DFT results

* perovskite BaZrO3 with 1 Al for Zr and 1 Ta for Zr in 8 formula units, lowest arrangement found, stress-free, space group Pm-3m: r2SCAN+rVV10 (remark: not checked against measurements) ⟨Ba–X⟩ bond length 2.923 Å, shortest Ba–ligand distance 2.839 Å, effective coordination number of Ba 11.8, maximum Ba displacement from the ideal position 0.11 Å, ⟨Zr–X⟩ bond length 2.092 Å, shortest Zr–ligand distance 2.065 Å
* polar orthorhombic (Pca21) Hf0.5Zr0.5O2 with Ba on 3.12% of the cation sites and compensating vacancies on 1.56% of the O sites, (001) film at +2% biaxial strain, one quasi-random Zr16Hf15BaO63 cell: r2SCAN+rVV10 mean interatomic distance from Ba to its bonded neighbors 2.616 Å